Simulation summary

MgTe2O5 in #60; HSE06, corrected for spin-orbit coupling; computed smallest direct band-gap energy E_g,dir 3.36 eV